When KAgRbIrH6 (F-43m, #216) is calculated with HSE06, the E_f is -0.1 eV per atom.
When TiSiC2 (Cm, #8) is calculated with r2SCAN-L (remark: doubtful: it includes the strain energy of another functional's geometry), the E_f is -0.2 eV per atom.